ωB97M-V//ωB97X-D3(BJ) predicts that the gas-phase dissociation AlBr3(thf)⁺ → AlBr2(thf)⁺ + Br (thf: tetrahydrofuran) (remark: not checked against measurements) has a dissociation energy (T = 0 K) of 0.94 eV.
ωB97M-V//ωB97X-D3(BJ) predicts that the gas-phase dissociation Al(C5Me5)Me2⁻ (rearranged) → Al(C5Me5)Me + CH3⁻ (remark: not checked against measurements; the ion is at best metastable) has a dissociation energy (T = 0 K) of 2.98 eV.
ωB97M-V//ωB97X-D3(BJ) predicts that the gas-phase dissociation TeHF⁺ → TeF + H⁺ (remark: not checked against measurements) has a dissociation energy (T = 0 K) of 6.89 eV.
ωB97M-V//ωB97X-D3(BJ) predicts that the gas-phase dissociation HfPhCl3⁺ → HfPhCl2 + Cl⁺ (remark: not checked against measurements) has a dissociation energy (T = 0 K) of 9.39 eV.
ωB97M-V//ωB97X-D3(BJ) gives the gas-phase dissociation CH2Br2⁻ (in loosely held pieces) → CHBr2⁻ + H (remark: not checked against measurements) a dissociation energy (T = 0 K) of 3.30 eV.
ωB97M-V//ωB97X-D3(BJ) predicts that the gas-phase dissociation SiMe3Et⁺ → SiMe2Et + CH3⁺ (remark: not checked against measurements) has a dissociation energy (T = 0 K) of 4.96 eV.
ωB97M-V//ωB97X-D3(BJ) gives the gas-phase dissociation RuHF2⁺ → RuF2 + H⁺ (remark: not checked against measurements) a dissociation energy (T = 0 K) of 5.19 eV.
ωB97M-V//ωB97X-D3(BJ) predicts that the dissociation of WCl4⁻ into WCl3 and Cl⁻ in the gas phase (remark: not checked against measurements) has a dissociation energy (T = 0 K) of 2.51 eV.